Relaxed structures from a DFT study of the C vacancy at the C core of the 90° Shockley partial in SiC (F-43m)

They can include metastable forms and reference structures, such as a clean host or a free molecule. Learned potentials proposed many of the starting structures, and made any amorphous part.

The defect in the dipole's cell (C287Si288, charge +1, net moment 1 μB), relaxed in r2SCAN:
575
Lattice="15.0888 -15.1411 0.0158 16.9147 15.1411 -0.0209 0 0 12.3218" pbc="T T T"
C 8.44 -7.885 0.008
C 19.136 -7.867 0.005
Si 15.608 -7.253 0.005
Si 20.903 -7.255 0.006
C 15.649 -5.362 0.008
C 20.928 -5.381 0.017
Si 22.696 -4.795 0.038
Si 6.601 -4.693 0.004
Si 17.437 -4.73 0.01
C 12.199 -2.823 0.002
C 17.548 -2.841 0.011
Si 14.039 -2.197 0.007
Si 19.343 -2.21 0.011
C 2.605 -0.306 0.022
C 14.3 -0.314 0.009
Si 16.098 0.324 0.002
Si 6.047 0.362 0.012
C 16.278 2.213 0.007
C 21.653 2.175 0.015
C 11.07 2.346 -0.005
Si 18.075 2.847 0.008
Si 12.823 2.896 0.003
C 18.152 4.737 0.006
C 23.541 4.675 0.021
C 12.867 4.763 0.006
Si 25.344 5.327 -0.005
Si 14.629 5.376 0.004
Si 19.945 5.362 0.009
C 9.337 7.243 -0.004
C 14.635 7.255 0
C 19.964 7.258 -0.001
Si 11.101 7.848 0.011
Si 16.4 7.889 -0.005
Si 21.754 7.89 0
C 11.076 9.721 0.031
C 21.73 9.791 -0.012
Si 12.825 10.355 -0.011
C 22.757 -2.919 0.06
Si 10.916 0.499 0.141
Si 23.501 2.752 0.068
Si 24.502 -2.337 0.178
C 25.001 -0.517 0.632
Si 8.813 0.504 1.165
C 26.548 -0.498 1.288
C 9.412 -2.731 1.447
C 13.039 -12.935 1.525
Si 14.806 -12.295 1.536
C 14.732 -10.406 1.541
C 20.027 -10.366 1.529
Si 11.127 -9.802 1.542
Si 16.502 -9.771 1.543
C 11.128 -7.886 1.541
C 16.489 -7.884 1.545
C 21.774 -7.883 1.541
Si 12.93 -7.252 1.544
Si 18.259 -7.25 1.546
C 12.968 -5.352 1.547
C 7.55 -5.296 1.541
Si 9.369 -4.659 1.504
Si 14.774 -4.728 1.549
C 3.821 -2.811 1.545
Si 26.96 -2.332 1.532
Si 11.342 -2.151 1.528
C 22.136 -0.381 1.547
C 16.927 -0.315 1.548
Si 18.737 0.319 1.537
Si 30.149 0.313 1.477
C 3.255 2.23 1.525
C 13.648 2.218 1.546
C 8.446 2.319 1.465
Si 26.254 2.73 1.536
Si 15.424 2.849 1.549
Si 4.978 2.904 1.512
Si 10.198 2.945 1.526
C 15.495 4.737 1.545
C 26.236 4.666 1.529
C 10.217 4.795 1.539
Si 6.693 5.4 1.508
Si 11.988 5.377 1.543
Si 17.272 5.371 1.545
C 11.987 7.242 1.548
C 17.289 7.261 1.537
C 22.666 7.254 1.542
Si 13.747 7.87 1.539
Si 19.069 7.896 1.537
C 13.711 9.749 1.531
C 19.039 9.79 1.527
Si 15.461 10.396 1.521
Si 20.82 10.434 1.527
C 15.363 12.283 1.5
Si 17.103 12.933 1.505
C 16.867 14.823 1.495
Si 23.544 -7.301 1.554
Si 7.544 -7.228 1.551
C 23.544 -5.453 1.565
C 18.292 -5.368 1.55
Si 25.292 -4.85 1.617
Si 20.064 -4.754 1.556
C 20.147 -2.869 1.558
C 14.883 -2.836 1.554
Si 21.913 -2.273 1.578
Si 16.698 -2.202 1.551
Si 5.608 -2.142 1.561
C 5.33 -0.256 1.607
C 11.76 -0.299 1.593
Si 3.474 0.345 1.554
Si 13.505 0.327 1.566
C 24.365 2.103 1.648
C 18.948 2.207 1.551
Si 20.774 2.823 1.56
C 20.838 4.721 1.553
Si 22.647 5.333 1.564
C 25.268 -3.01 1.699
Si 23.88 0.231 1.888
C 9.093 -0.276 2.894
Si 27.408 0.269 2.923
Si 8.603 -2.103 3.019
C 29.274 -0.336 2.983
C 27.238 2.165 3.04
Si 29.029 2.823 3.042
Si 7.574 2.946 3.014
C 7.577 4.801 3.043
C 18.021 12.299 3.048
Si 14.467 12.917 3.032
C 15.707 -12.925 3.075
Si 17.459 -12.286 3.084
C 12.047 -10.421 3.078
C 17.391 -10.402 3.082
Si 13.832 -9.78 3.08
Si 19.146 -9.761 3.079
C 8.441 -7.881 3.089
C 13.823 -7.886 3.083
C 19.13 -7.888 3.084
Si 15.607 -7.255 3.085
Si 20.893 -7.277 3.083
Si 10.237 -7.227 3.078
C 15.648 -5.365 3.088
C 20.904 -5.417 3.092
C 10.258 -5.301 3.067
Si 22.668 -4.852 3.096
Si 12.084 -4.702 3.087
Si 17.432 -4.734 3.09
Si 6.652 -4.634 3.087
C 22.676 -3.024 3.1
C 27.852 -2.907 3.073
C 12.169 -2.804 3.099
C 17.537 -2.846 3.093
C 6.645 -2.667 3.086
Si 2.863 -2.196 3.077
Si 14.028 -2.19 3.098
Si 19.322 -2.221 3.094
C 2.614 -0.305 3.075
C 14.299 -0.307 3.124
C 19.539 -0.331 3.089
Si 0.812 0.325 3.052
Si 10.867 0.346 3.095
Si 16.103 0.325 3.107
Si 21.326 0.275 3.065
C 11.014 2.237 3.062
C 16.282 2.214 3.092
C 21.651 2.163 3.116
C 5.818 2.352 3.065
Si 18.078 2.847 3.092
Si 12.789 2.852 3.08
C 12.846 4.733 3.083
C 18.156 4.74 3.087
C 23.542 4.686 3.123
Si 25.349 5.334 3.077
Si 9.34 5.394 3.075
Si 14.617 5.361 3.083
Si 19.95 5.368 3.089
C 9.338 7.248 3.084
C 14.628 7.243 3.078
C 19.974 7.271 3.079
Si 11.108 7.836 3.095
Si 16.395 7.884 3.075
Si 21.769 7.909 3.079
C 11.096 9.688 3.114
C 16.358 9.772 3.063
C 21.761 9.832 3.068
Si 12.83 10.353 3.076
Si 18.122 10.41 3.063
Si 24.357 -2.358 3.246
Si 6.009 0.501 3.211
Si 23.523 2.767 3.176
C 23.842 -0.523 3.721
Si 8.103 0.51 4.249
C 22.317 -0.5 4.439
C 26.755 -0.383 4.501
Si 30.154 0.312 4.546
C 8.434 2.321 4.549
C 13.034 -12.937 4.604
Si 14.806 -12.298 4.615
C 14.732 -10.408 4.621
C 20.025 -10.363 4.629
Si 11.151 -9.776 4.619
Si 16.502 -9.773 4.623
C 11.141 -7.87 4.617
C 16.488 -7.886 4.625
C 21.777 -7.88 4.624
Si 18.258 -7.254 4.624
Si 23.546 -7.29 4.638
Si 7.543 -7.227 4.63
Si 12.937 -7.245 4.622
C 18.29 -5.373 4.63
C 23.548 -5.432 4.646
C 7.55 -5.298 4.627
C 12.975 -5.35 4.622
Si 20.061 -4.766 4.629
Si 9.366 -4.66 4.62
Si 14.779 -4.727 4.628
C 20.141 -2.89 4.634
C 3.803 -2.829 4.614
C 14.893 -2.839 4.633
C 9.404 -2.733 4.618
Si 21.909 -2.329 4.62
Si 26.973 -2.278 4.597
Si 16.704 -2.202 4.636
Si 5.572 -2.143 4.622
C 16.949 -0.316 4.644
Si 3.41 0.336 4.638
Si 18.749 0.32 4.634
C 3.247 2.23 4.615
C 13.636 2.221 4.628
C 18.949 2.209 4.636
Si 15.421 2.847 4.629
Si 20.769 2.828 4.636
Si 26.343 2.815 4.616
Si 4.973 2.909 4.616
Si 10.191 2.898 4.601
C 15.491 4.736 4.626
C 20.837 4.725 4.634
C 26.279 4.715 4.61
C 10.213 4.765 4.611
Si 22.643 5.347 4.643
Si 6.695 5.398 4.594
Si 11.983 5.362 4.625
Si 17.271 5.369 4.625
C 11.989 7.227 4.63
C 17.286 7.259 4.618
C 22.663 7.262 4.625
Si 13.749 7.862 4.619
Si 19.066 7.892 4.617
C 13.72 9.737 4.61
C 19.033 9.785 4.606
Si 15.465 10.396 4.601
Si 20.813 10.425 4.606
C 15.372 12.287 4.58
Si 17.111 12.934 4.586
C 16.884 14.826 4.568
Si 25.307 -4.844 4.662
C 25.294 -2.992 4.699
Si 11.299 -2.153 4.654
C 5.156 -0.281 4.677
C 11.579 -0.269 4.7
Si 13.441 0.34 4.659
C 24.562 2.14 4.723
Si 25.018 0.26 4.877
C 7.821 -0.283 5.96
Si 27.584 0.267 6.039
C 10.275 -5.325 6.148
C 27.86 -2.924 6.131
Si 8.319 -2.136 6.091
C 19.668 -0.334 6.137
C 29.364 -0.34 6.102
Si 21.536 0.271 6.082
C 27.27 2.158 6.142
C 5.869 2.258 6.142
Si 29.047 2.835 6.137
Si 7.584 2.933 6.102
C 7.575 4.791 6.13
Si 9.341 5.384 6.15
C 16.36 9.778 6.147
Si 12.837 10.345 6.146
Si 18.125 10.413 6.145
C 18.025 12.302 6.135
Si 14.482 12.907 6.118
C 15.701 -12.925 6.16
Si 17.453 -12.283 6.166
C 12.053 -10.412 6.161
C 17.391 -10.395 6.165
Si 13.837 -9.774 6.163
Si 19.145 -9.741 6.162
C 8.443 -7.879 6.17
C 13.825 -7.88 6.164
C 19.137 -7.866 6.165
Si 15.611 -7.251 6.167
Si 20.905 -7.254 6.164
Si 10.243 -7.236 6.158
C 15.651 -5.36 6.17
C 20.932 -5.377 6.172
Si 22.702 -4.79 6.182
Si 6.6 -4.692 6.166
Si 12.095 -4.712 6.163
Si 17.439 -4.73 6.171
C 22.766 -2.898 6.187
C 6.522 -2.802 6.162
C 12.202 -2.821 6.165
C 17.553 -2.84 6.175
Si 2.871 -2.193 6.163
Si 14.043 -2.195 6.173
Si 19.35 -2.218 6.17
C 2.605 -0.306 6.186
C 14.307 -0.312 6.178
Si 0.8 0.324 6.155
Si 16.109 0.325 6.176
Si 6.045 0.362 6.174
C 16.281 2.214 6.172
C 21.695 2.162 6.153
C 11.069 2.346 6.157
Si 18.079 2.846 6.173
Si 23.54 2.766 6.197
Si 12.822 2.897 6.166
C 18.152 4.736 6.169
C 23.551 4.683 6.183
C 12.866 4.763 6.168
Si 25.354 5.338 6.154
Si 14.627 5.377 6.166
Si 19.946 5.36 6.17
C 9.339 7.242 6.16
C 14.634 7.256 6.162
C 19.964 7.257 6.161
Si 11.108 7.834 6.17
Si 16.398 7.89 6.157
Si 21.753 7.892 6.162
C 11.094 9.695 6.181
C 21.729 9.792 6.15
Si 24.541 -2.351 6.265
Si 10.915 0.5 6.303
C 25.109 -0.543 6.642
Si 8.811 0.505 7.327
C 26.602 -0.507 7.416
C 9.412 -2.731 7.608
C 8.446 2.319 7.627
C 13.043 -12.935 7.695
Si 14.809 -12.293 7.702
C 14.735 -10.404 7.703
C 20.028 -10.363 7.691
Si 11.133 -9.799 7.703
Si 16.505 -9.768 7.705
C 11.131 -7.884 7.702
C 16.494 -7.88 7.706
C 21.775 -7.876 7.702
Si 12.933 -7.25 7.706
Si 23.544 -7.294 7.714
Si 7.545 -7.228 7.713
Si 18.265 -7.245 7.707
C 18.304 -5.361 7.711
C 23.546 -5.434 7.724
C 7.55 -5.296 7.702
C 12.973 -5.349 7.709
Si 9.369 -4.658 7.666
Si 14.78 -4.726 7.712
Si 20.076 -4.743 7.711
C 20.177 -2.855 7.715
C 3.82 -2.81 7.708
C 14.895 -2.832 7.718
Si 21.948 -2.258 7.717
Si 27 -2.339 7.67
Si 16.716 -2.199 7.717
Si 5.607 -2.142 7.724
Si 11.342 -2.15 7.69
C 22.247 -0.371 7.719
C 16.972 -0.313 7.712
Si 3.473 0.346 7.718
Si 13.505 0.329 7.728
Si 18.81 0.316 7.704
Si 30.155 0.313 7.661
C 3.255 2.232 7.688
C 13.648 2.221 7.708
C 18.969 2.203 7.707
Si 26.287 2.738 7.688
Si 20.794 2.809 7.713
Si 4.978 2.906 7.674
Si 10.197 2.945 7.688
Si 15.424 2.852 7.711
C 15.494 4.739 7.707
C 20.847 4.712 7.708
C 26.243 4.668 7.687
C 10.217 4.795 7.701
Si 22.651 5.333 7.722
Si 6.694 5.404 7.67
Si 11.988 5.376 7.707
Si 17.272 5.372 7.706
C 11.988 7.241 7.714
C 17.288 7.262 7.699
C 22.667 7.254 7.703
Si 13.747 7.87 7.703
Si 19.069 7.896 7.698
C 13.712 9.749 7.698
C 19.038 9.791 7.689
Si 15.462 10.396 7.687
Si 20.819 10.434 7.689
C 15.365 12.283 7.67
Si 17.105 12.933 7.674
C 16.87 14.824 7.672
Si 25.31 -4.884 7.751
C 25.311 -3.04 7.785
C 5.329 -0.255 7.77
C 11.76 -0.298 7.755
Si 24 0.244 7.793
C 24.398 2.095 7.801
C 9.092 -0.276 9.055
Si 27.339 0.255 9.099
C 15.708 -12.923 9.241
Si 17.461 -12.282 9.247
C 12.042 -10.426 9.24
C 17.394 -10.396 9.245
Si 13.831 -9.781 9.242
Si 19.15 -9.754 9.241
C 8.442 -7.886 9.249
C 13.824 -7.886 9.244
C 19.138 -7.875 9.246
Si 15.611 -7.252 9.246
Si 20.902 -7.261 9.245
Si 10.236 -7.23 9.239
C 15.656 -5.361 9.249
C 10.259 -5.302 9.228
Si 12.085 -4.703 9.247
Si 6.652 -4.635 9.248
C 27.839 -2.903 9.242
C 6.645 -2.667 9.247
Si 2.862 -2.195 9.241
Si 8.602 -2.103 9.18
C 2.613 -0.304 9.241
C 29.234 -0.338 9.161
Si 0.812 0.326 9.222
C 11.014 2.238 9.223
C 16.288 2.215 9.248
C 27.224 2.153 9.206
C 5.818 2.354 9.226
Si 18.086 2.846 9.247
Si 29.023 2.816 9.208
Si 7.575 2.948 9.175
Si 12.788 2.853 9.242
C 12.845 4.735 9.246
C 18.158 4.739 9.244
C 7.577 4.804 9.204
Si 25.349 5.327 9.237
Si 9.34 5.398 9.236
Si 14.617 5.362 9.245
Si 19.953 5.364 9.246
C 14.627 7.245 9.242
C 9.336 7.255 9.245
C 19.975 7.268 9.237
Si 16.395 7.884 9.238
Si 21.77 7.908 9.239
C 16.357 9.772 9.228
C 21.761 9.831 9.229
Si 12.828 10.355 9.242
Si 18.122 10.41 9.226
C 18.02 12.298 9.215
Si 14.459 12.918 9.202
C 20.921 -5.387 9.254
Si 22.684 -4.819 9.262
Si 17.445 -4.726 9.252
C 22.721 -2.938 9.265
C 12.171 -2.804 9.259
C 17.565 -2.838 9.256
Si 24.456 -2.467 9.294
Si 14.033 -2.189 9.258
Si 19.365 -2.209 9.265
C 14.306 -0.306 9.279
C 19.638 -0.326 9.267
Si 10.865 0.347 9.255
Si 16.115 0.327 9.26
Si 21.476 0.288 9.3
C 21.668 2.173 9.279
Si 23.512 2.759 9.331
C 23.547 4.676 9.275
Si 11.107 7.84 9.26
C 11.089 9.699 9.279
Si 6.01 0.503 9.372
Si 8.103 0.511 10.409
C 26.566 -0.396 10.659
Si 30.127 0.311 10.713
C 8.435 2.322 10.71
C 15.36 12.287 10.746
Si 17.103 12.934 10.75
C 16.867 14.826 10.732
C 13.026 -12.938 10.768
Si 14.801 -12.298 10.778
C 14.73 -10.408 10.783
C 20.027 -10.36 10.79
Si 11.137 -9.791 10.781
Si 16.502 -9.77 10.785
C 11.134 -7.881 10.778
C 16.492 -7.881 10.787
C 21.776 -7.875 10.785
Si 12.933 -7.25 10.783
Si 23.543 -7.285 10.799
Si 7.543 -7.231 10.79
Si 18.264 -7.245 10.787
C 12.974 -5.353 10.782
C 18.304 -5.361 10.792
C 23.539 -5.421 10.809
C 7.55 -5.301 10.787
Si 25.29 -4.835 10.831
Si 9.366 -4.662 10.78
Si 14.78 -4.728 10.788
Si 20.079 -4.742 10.799
C 20.191 -2.859 10.805
C 3.804 -2.83 10.775
C 14.896 -2.839 10.79
C 9.404 -2.734 10.778
Si 21.98 -2.254 10.833
Si 26.947 -2.265 10.767
Si 11.299 -2.153 10.813
Si 16.711 -2.2 10.791
Si 5.573 -2.143 10.783
C 22.371 -0.41 10.821
C 5.158 -0.281 10.838
C 16.954 -0.315 10.792
Si 3.413 0.337 10.799
Si 13.44 0.34 10.814
Si 18.758 0.321 10.789
C 3.249 2.232 10.776
C 13.637 2.221 10.786
C 18.949 2.21 10.792
Si 15.422 2.847 10.785
Si 20.766 2.831 10.803
Si 26.305 2.773 10.775
Si 4.975 2.911 10.777
Si 10.192 2.9 10.761
C 15.492 4.735 10.785
C 20.836 4.726 10.792
C 26.257 4.687 10.771
C 10.213 4.767 10.771
Si 22.643 5.341 10.802
Si 6.695 5.402 10.755
Si 11.982 5.367 10.788
Si 17.272 5.368 10.783
C 11.986 7.235 10.795
C 17.288 7.258 10.777
C 22.664 7.257 10.783
Si 13.747 7.865 10.783
Si 19.068 7.89 10.777
C 13.713 9.742 10.776
C 19.034 9.783 10.766
Si 15.46 10.397 10.765
Si 20.814 10.424 10.767
C 25.254 -2.947 10.869
C 11.579 -0.269 10.858
C 24.487 2.091 10.867
Si 24.697 0.202 11.159
C 7.823 -0.283 12.12
Si 27.48 0.264 12.196
C 15.701 -12.925 12.319
Si 17.453 -12.283 12.326
C 12.043 -10.419 12.322
C 17.39 -10.396 12.325
Si 13.83 -9.779 12.324
Si 19.144 -9.742 12.323
C 13.821 -7.884 12.325
Si 10.239 -7.241 12.319
C 10.273 -5.329 12.308
Si 12.093 -4.715 12.322
C 27.83 -2.915 12.302
C 6.523 -2.802 12.322
Si 2.87 -2.193 12.322
Si 8.319 -2.136 12.251
C 19.599 -0.325 12.316
C 29.3 -0.338 12.25
Si 0.8 0.324 12.31
Si 21.444 0.284 12.31
C 27.238 2.153 12.302
C 5.87 2.258 12.302
Si 29.026 2.827 12.297
Si 7.585 2.934 12.262
C 7.576 4.791 12.289
Si 9.341 5.385 12.309
C 16.361 9.776 12.306
Si 18.126 10.412 12.304
C 18.025 12.301 12.293
Si 14.456 12.91 12.281
